DFT-HSE06 predicts that Ba3GaN3 (P6_3/m) has a lattice thermal conductivity along a at 300 K by the Boltzmann equation in HSE06 of 1.73 W/(m K), a lattice thermal conductivity along b at 300 K by the Boltzmann equation in HSE06 of 1.73 W/(m K), a lattice thermal conductivity along c at 300 K by the Boltzmann equation in HSE06 of 3.18 W/(m K), a free path beyond which half of the heat is carried at 300 K by the Boltzmann equation in HSE06 of 21.1 nm, a mean lattice thermal conductivity with one isotope of each element at 300 K by the Boltzmann equation in HSE06 of 2.22 W/(m K) and a share of the heat-carrying phonons' scattering that is by four-phonon collisions at 300 K by the Boltzmann equation in HSE06 of 10.5 %.

DFT-HSE06 gives CaBe2P2 (P-3m1) a lattice thermal conductivity along a at 300 K by the Boltzmann equation in HSE06 of 27.84 W/(m K), a lattice thermal conductivity along b at 300 K by the Boltzmann equation in HSE06 of 27.84 W/(m K), a lattice thermal conductivity along c at 300 K by the Boltzmann equation in HSE06 of 17.15 W/(m K), a free path beyond which half of the heat is carried at 300 K by the Boltzmann equation in HSE06 of 31.4 nm, a mean lattice thermal conductivity with one isotope of each element at 300 K by the Boltzmann equation in HSE06 of 25.08 W/(m K) and a share of the heat-carrying phonons' scattering that is by four-phonon collisions at 300 K by the Boltzmann equation in HSE06 of 6.4 %.

DFT-HSE06 predicts that BaZrTe3 (Pnma) (remark: k-mesh untested) has a lattice thermal conductivity along a at 300 K by the Boltzmann equation in HSE06 of 0.85 W/(m K), a lattice thermal conductivity along b at 300 K by the Boltzmann equation in HSE06 of 1.99 W/(m K), a lattice thermal conductivity along c at 300 K by the Boltzmann equation in HSE06 of 0.68 W/(m K), a mean lattice thermal conductivity with one isotope of each element at 300 K by the Boltzmann equation in HSE06 of 1.18 W/(m K) and a lattice thermal conductivity in its best direction at 300 K by the Boltzmann equation in HSE06 of 1.99 W/(m K).

DFT-HSE06 predicts that CaNb2O6 (Pbcn) has a lattice thermal conductivity along a at 300 K by the Boltzmann equation in HSE06 of 2.93 W/(m K), a lattice thermal conductivity along b at 300 K by the Boltzmann equation in HSE06 of 2.86 W/(m K), a lattice thermal conductivity along c at 300 K by the Boltzmann equation in HSE06 of 5.58 W/(m K), a free path beyond which half of the heat is carried at 300 K by the Boltzmann equation in HSE06 of 18.3 nm, a mean lattice thermal conductivity with one isotope of each element at 300 K by the Boltzmann equation in HSE06 of 3.82 W/(m K) and a share of the heat-carrying phonons' scattering that is by four-phonon collisions at 300 K by the Boltzmann equation in HSE06 of 7.0 %.

DFT-HSE06 gives PbGa4O8 (C2/m) a lattice thermal conductivity along a at 300 K by the Boltzmann equation in HSE06 of 6.06 W/(m K), a lattice thermal conductivity along b at 300 K by the Boltzmann equation in HSE06 of 12.62 W/(m K), a lattice thermal conductivity along c at 300 K by the Boltzmann equation in HSE06 of 8.04 W/(m K), a free path beyond which half of the heat is carried at 300 K by the Boltzmann equation in HSE06 of 41.2 nm, a mean lattice thermal conductivity with one isotope of each element at 300 K by the Boltzmann equation in HSE06 of 8.89 W/(m K) and a share of the heat-carrying phonons' scattering that is by four-phonon collisions at 300 K by the Boltzmann equation in HSE06 of 7.4 %.

DFT-HSE06 predicts that Ga4GeO7 (Pmn21) has a lattice thermal conductivity along a at 300 K by the Boltzmann equation in HSE06 of 2.97 W/(m K), a lattice thermal conductivity along b at 300 K by the Boltzmann equation in HSE06 of 3.94 W/(m K), a lattice thermal conductivity along c at 300 K by the Boltzmann equation in HSE06 of 3.95 W/(m K), a free path beyond which half of the heat is carried at 300 K by the Boltzmann equation in HSE06 of 33.2 nm, a mean lattice thermal conductivity with one isotope of each element at 300 K by the Boltzmann equation in HSE06 of 3.64 W/(m K) and a share of the heat-carrying phonons' scattering that is by four-phonon collisions at 300 K by the Boltzmann equation in HSE06 of 26.1 %.

DFT-HSE06 gives murdochite-type Ni6MnO8 (Fm-3m) (remark: without scattering by spins) a lattice thermal conductivity along a at 300 K by the Boltzmann equation in HSE06 of 14.75 W/(m K), a lattice thermal conductivity along b at 300 K by the Boltzmann equation in HSE06 of 14.75 W/(m K), a lattice thermal conductivity along c at 300 K by the Boltzmann equation in HSE06 of 14.75 W/(m K), a mean lattice thermal conductivity with one isotope of each element at 300 K by the Boltzmann equation in HSE06 of 15.00 W/(m K) and a lattice thermal conductivity in HSE06 at 300 K in the best direction of 14.75 W/(m K).

DFT-HSE06 gives wurtzite-kesterite copper zinc silicon sulfide a lattice thermal conductivity along a at 300 K by the Boltzmann equation in HSE06 of 5.24 W/(m K), a lattice thermal conductivity along b at 300 K by the Boltzmann equation in HSE06 of 4.71 W/(m K), a lattice thermal conductivity along c at 300 K by the Boltzmann equation in HSE06 of 4.92 W/(m K), a free path beyond which half of the heat is carried at 300 K by the Boltzmann equation in HSE06 of 155.3 nm, a mean lattice thermal conductivity with one isotope of each element at 300 K by the Boltzmann equation in HSE06 of 4.92 W/(m K) and a share of the heat-carrying phonons' scattering that is by four-phonon collisions at 300 K by the Boltzmann equation in HSE06 of 12.4 %.

DFT-HSE06 predicts that RbV(HPO3)2 (Cmc2_1) (remark: without scattering by spins) has a lattice thermal conductivity along a at 300 K by the Boltzmann equation in HSE06 of 2.55 W/(m K), a lattice thermal conductivity along b at 300 K by the Boltzmann equation in HSE06 of 2.69 W/(m K), a lattice thermal conductivity along c at 300 K by the Boltzmann equation in HSE06 of 0.90 W/(m K), a mean lattice thermal conductivity with one isotope of each element at 300 K by the Boltzmann equation in HSE06 of 2.05 W/(m K) and a lattice thermal conductivity in its best direction at 300 K by the Boltzmann equation in HSE06 of 2.69 W/(m K).

DFT-HSE06 gives NiSeO4 (nickel selenate) (Cmcm) (remark: without scattering by spins) a lattice thermal conductivity along a at 300 K by the Boltzmann equation in HSE06 of 9.44 W/(m K), a lattice thermal conductivity along b at 300 K by the Boltzmann equation in HSE06 of 8.00 W/(m K), a lattice thermal conductivity along c at 300 K by the Boltzmann equation in HSE06 of 6.54 W/(m K), a mean lattice thermal conductivity with one isotope of each element at 300 K by the Boltzmann equation in HSE06 of 8.11 W/(m K) and a lattice thermal conductivity in its best direction at 300 K by the Boltzmann equation in HSE06 of 9.44 W/(m K).

DFT-HSE06 predicts that Ba2Hf7O16 (R-3) has a lattice thermal conductivity along a at 300 K by the Boltzmann equation in HSE06 of 3.99 W/(m K), a lattice thermal conductivity along b at 300 K by the Boltzmann equation in HSE06 of 3.99 W/(m K), a lattice thermal conductivity along c at 300 K by the Boltzmann equation in HSE06 of 5.89 W/(m K), a free path beyond which half of the heat is carried at 300 K by the Boltzmann equation in HSE06 of 30.4 nm, a mean lattice thermal conductivity with one isotope of each element at 300 K by the Boltzmann equation in HSE06 of 4.63 W/(m K) and a share of the heat-carrying phonons' scattering that is by four-phonon collisions at 300 K by the Boltzmann equation in HSE06 of 7.5 %.

DFT-HSE06 gives Zn3Ta2O8 (C2/c) a lattice thermal conductivity along a at 300 K by the Boltzmann equation in HSE06 of 7.31 W/(m K), a lattice thermal conductivity along b at 300 K by the Boltzmann equation in HSE06 of 6.39 W/(m K), a lattice thermal conductivity along c at 300 K by the Boltzmann equation in HSE06 of 6.45 W/(m K), a free path beyond which half of the heat is carried at 300 K by the Boltzmann equation in HSE06 of 112.3 nm, a mean lattice thermal conductivity with one isotope of each element at 300 K by the Boltzmann equation in HSE06 of 6.55 W/(m K) and a share of the heat-carrying phonons' scattering that is by four-phonon collisions at 300 K by the Boltzmann equation in HSE06 of 6.2 %.

DFT-HSE06 predicts that K2NiP2 (Cmcm) has a lattice thermal conductivity along a at 300 K by the Boltzmann equation in HSE06 of 1.29 W/(m K), a lattice thermal conductivity along b at 300 K by the Boltzmann equation in HSE06 of 1.02 W/(m K), a lattice thermal conductivity along c at 300 K by the Boltzmann equation in HSE06 of 1.88 W/(m K), a free path beyond which half of the heat is carried at 300 K by the Boltzmann equation in HSE06 of 9.3 nm, a mean lattice thermal conductivity with one isotope of each element at 300 K by the Boltzmann equation in HSE06 of 1.40 W/(m K) and a share of the heat-carrying phonons' scattering that is by four-phonon collisions at 300 K by the Boltzmann equation in HSE06 of 15.5 %.

DFT-HSE06 predicts that MnSb2O6 (manganese antimonate) (P321) (remark: without scattering by spins) has a lattice thermal conductivity along a at 300 K by the Boltzmann equation in HSE06 of 9.17 W/(m K), a lattice thermal conductivity along b at 300 K by the Boltzmann equation in HSE06 of 9.17 W/(m K), a lattice thermal conductivity along c at 300 K by the Boltzmann equation in HSE06 of 7.44 W/(m K), a mean lattice thermal conductivity with one isotope of each element at 300 K by the Boltzmann equation in HSE06 of 8.66 W/(m K) and a lattice thermal conductivity in its best direction at 300 K by the Boltzmann equation in HSE06 of 9.17 W/(m K).

DFT-HSE06 gives BaCu2O2 (I4_1/amd) a lattice thermal conductivity along a at 300 K by the Boltzmann equation in HSE06 of 2.85 W/(m K), a lattice thermal conductivity along b at 300 K by the Boltzmann equation in HSE06 of 2.85 W/(m K), a lattice thermal conductivity along c at 300 K by the Boltzmann equation in HSE06 of 1.84 W/(m K), a free path beyond which half of the heat is carried at 300 K by the Boltzmann equation in HSE06 of 9.4 nm, a mean lattice thermal conductivity with one isotope of each element at 300 K by the Boltzmann equation in HSE06 of 2.53 W/(m K) and a share of the heat-carrying phonons' scattering that is by four-phonon collisions at 300 K by the Boltzmann equation in HSE06 of 17.1 %.

DFT-HSE06 predicts that Sr5CaO6 (C2/m) has a lattice thermal conductivity along a at 300 K by the Boltzmann equation in HSE06 of 6.29 W/(m K), a lattice thermal conductivity along b at 300 K by the Boltzmann equation in HSE06 of 5.27 W/(m K), a lattice thermal conductivity along c at 300 K by the Boltzmann equation in HSE06 of 6.05 W/(m K), a free path beyond which half of the heat is carried at 300 K by the Boltzmann equation in HSE06 of 51.4 nm, a mean lattice thermal conductivity with one isotope of each element at 300 K by the Boltzmann equation in HSE06 of 5.77 W/(m K) and a share of the heat-carrying phonons' scattering that is by four-phonon collisions at 300 K by the Boltzmann equation in HSE06 of 8.9 %.

DFT-HSE06 gives Ca3Ga2P4 (C2/c) a lattice thermal conductivity along a at 300 K by the Boltzmann equation in HSE06 of 2.01 W/(m K), a lattice thermal conductivity along b at 300 K by the Boltzmann equation in HSE06 of 2.14 W/(m K), a lattice thermal conductivity along c at 300 K by the Boltzmann equation in HSE06 of 1.76 W/(m K), a free path beyond which half of the heat is carried at 300 K by the Boltzmann equation in HSE06 of 25.5 nm, a mean lattice thermal conductivity with one isotope of each element at 300 K by the Boltzmann equation in HSE06 of 1.98 W/(m K) and a share of the heat-carrying phonons' scattering that is by four-phonon collisions at 300 K by the Boltzmann equation in HSE06 of 14.8 %.

DFT-HSE06 predicts that Cu2BeGeS4 (I-42m) has a lattice thermal conductivity along a at 300 K by the Boltzmann equation in HSE06 of 8.83 W/(m K), a lattice thermal conductivity along b at 300 K by the Boltzmann equation in HSE06 of 8.83 W/(m K), a lattice thermal conductivity along c at 300 K by the Boltzmann equation in HSE06 of 8.12 W/(m K), a free path beyond which half of the heat is carried at 300 K by the Boltzmann equation in HSE06 of 119.4 nm, a mean lattice thermal conductivity with one isotope of each element at 300 K by the Boltzmann equation in HSE06 of 8.72 W/(m K) and a share of the heat-carrying phonons' scattering that is by four-phonon collisions at 300 K by the Boltzmann equation in HSE06 of 12.1 %.

DFT-HSE06 predicts that LaGdO2 (R-3m) (remark: without scattering by electrons or spins, k-mesh untested; metallic, and in good metals electrons carry most of the heat; the lattice part leaves out scattering by electrons, so may be too high) has a lattice thermal conductivity along a at 300 K by the Boltzmann equation in HSE06 of 29.77 W/(m K), a lattice thermal conductivity along b at 300 K by the Boltzmann equation in HSE06 of 29.77 W/(m K), a lattice thermal conductivity along c at 300 K by the Boltzmann equation in HSE06 of 17.93 W/(m K), a mean lattice thermal conductivity with one isotope of each element at 300 K by the Boltzmann equation in HSE06 of 27.52 W/(m K) and a lattice thermal conductivity in its best direction at 300 K by the Boltzmann equation in HSE06 of 29.77 W/(m K).

DFT-HSE06 predicts that Sc3MoO6 (R-3) (remark: without scattering by spins) has a lattice thermal conductivity along a at 300 K by the Boltzmann equation in HSE06 of 11.84 W/(m K), a lattice thermal conductivity along b at 300 K by the Boltzmann equation in HSE06 of 11.84 W/(m K), a lattice thermal conductivity along c at 300 K by the Boltzmann equation in HSE06 of 12.24 W/(m K), a mean lattice thermal conductivity with one isotope of each element at 300 K by the Boltzmann equation in HSE06 of 12.12 W/(m K) and a lattice thermal conductivity in its best direction at 300 K by the Boltzmann equation in HSE06 of 12.24 W/(m K).

DFT-HSE06 predicts that ZnNiSi2O6 (C2/c) (remark: without scattering by spins) has a lattice thermal conductivity along a at 300 K by the Boltzmann equation in HSE06 of 4.15 W/(m K), a lattice thermal conductivity along b at 300 K by the Boltzmann equation in HSE06 of 4.32 W/(m K), a lattice thermal conductivity along c at 300 K by the Boltzmann equation in HSE06 of 8.13 W/(m K), a mean lattice thermal conductivity with one isotope of each element at 300 K by the Boltzmann equation in HSE06 of 5.83 W/(m K) and a lattice thermal conductivity in its best direction at 300 K by the Boltzmann equation in HSE06 of 8.88 W/(m K).

DFT-HSE06 predicts that Ba2NiTeO6 (Fm-3m) (remark: without scattering by spins) has a lattice thermal conductivity along a at 300 K by the Boltzmann equation in HSE06 of 4.96 W/(m K), a lattice thermal conductivity along b at 300 K by the Boltzmann equation in HSE06 of 4.96 W/(m K), a lattice thermal conductivity along c at 300 K by the Boltzmann equation in HSE06 of 4.96 W/(m K), a mean lattice thermal conductivity with one isotope of each element at 300 K by the Boltzmann equation in HSE06 of 5.01 W/(m K) and a lattice thermal conductivity in its best direction at 300 K by the Boltzmann equation in HSE06 of 4.96 W/(m K).

DFT-HSE06 predicts that MgMnTi2O6 (R3) (remark: without scattering by spins) has a lattice thermal conductivity along a at 300 K by the Boltzmann equation in HSE06 of 7.54 W/(m K), a lattice thermal conductivity along b at 300 K by the Boltzmann equation in HSE06 of 7.54 W/(m K), a lattice thermal conductivity along c at 300 K by the Boltzmann equation in HSE06 of 6.73 W/(m K), a mean lattice thermal conductivity with one isotope of each element at 300 K by the Boltzmann equation in HSE06 of 7.30 W/(m K) and a lattice thermal conductivity in its best direction at 300 K by the Boltzmann equation in HSE06 of 7.54 W/(m K).

DFT-HSE06 predicts that Na3WN3 (Cc) has a lattice thermal conductivity along a at 300 K by the Boltzmann equation in HSE06 of 1.46 W/(m K), a lattice thermal conductivity along b at 300 K by the Boltzmann equation in HSE06 of 1.12 W/(m K), a lattice thermal conductivity along c at 300 K by the Boltzmann equation in HSE06 of 1.53 W/(m K), a free path beyond which half of the heat is carried at 300 K by the Boltzmann equation in HSE06 of 16.2 nm, a mean lattice thermal conductivity with one isotope of each element at 300 K by the Boltzmann equation in HSE06 of 1.41 W/(m K) and a share of the heat-carrying phonons' scattering that is by four-phonon collisions at 300 K by the Boltzmann equation in HSE06 of 17.4 %.